compound  symmetry  system  experiment  functional  result
Cr2TiS4  C2/m  (001) surface, 10.6 Å film  -  AM05  density of states within about 0.2 eV of the Fermi level 0.715 states/eV per atom; spin polarisation near the Fermi level 25.56 %; largest spin moment on one atom 1.484 μB
MgSb₂O₆  C2/m  -  -  DFT-PBEsol  mean distance from Sb to its 5 nearest neighbours 1.971 Å
NaBaP  P-62m  (10-10) slab, 13.6-Å-thick slab  -  DFT-PBEsol  mean distance to the nearest neighbour 3.011 Å; distance between the film's outermost nuclei 12.42 Å; shortest distance between two atoms 2.846 Å
Nb2CN  Pm  -  -  DFT-r2SCAN  density of states within about 0.4 eV of the Fermi level 0.340 states/eV per atom
SrCd  Pm-3m  (110) surface, 11.2 Å film  -  DFT-PBEsol  work function 2.85 eV
GaSb  -  (110) slab, 4.4-Å-thick slab  -  DFT-PBE  surface energy 0.36 J/m²
ThCr2Si2-type BaPd₂As₂  I4/mmm  Y atom occupying a Ba lattice site (YBa), 1-in-5 replacement  -  PET-OMat-S (machine-learned potential)  substitution energy -0.27 eV
SiC  C2/m  (100) slab, 19.9-Å-thick slab  SiC (hexagonal, P63mc): mean surface energy = 3 J/m²  DFT-PBEsol  surface energy 1.49 J/m²
AlCu₂InO₄  P-3m1  (11-20) slab, 7.8-Å-thick slab  -  HSEsol  electron affinity 3.86 eV
Ca2Sb  I4/mmm  -  -  PET-OMat-S (machine-learned potential)  formation energy -0.87 eV per atom
Mg₆Sb₃As  R-3m  -  -  DFT-r2SCAN  density 3.546 g/cm³; mean distance to the nearest neighbour 2.737 Å; lattice constant a 9.066 Å; lattice constant c 11.57 Å; mean distance from As to its 6 nearest neighbours 2.695 Å; mean distance from Sb to its 6 nearest neighbours 2.858 Å
KGdOSe  R3m  (11-20) surface, 5.8 Å film  -  DFT-PBE  net magnetic moment 1.75 μB per atom